We ran r²SCAN-D4/SMD//B3LYP-D4 on Si–Si hydrolysis of SiF₃-SiH₃ (silicon cluster model, aqueous, H₃PO₄-assisted) (with 3 extra explicit water molecules and 1 M etchant, via an associative route) (remark: this method missed its lab check; the change with temperature is unreliable) and found that its log10 of the pseudo-first-order Eyring rate constant per bond in s⁻¹ at 80 °C and 1 mol/L etchant is -4.4 and its log10 of the pseudo-first-order Eyring rate constant per bond in s⁻¹ at 160 °C and 1 mol/L etchant is -3.1.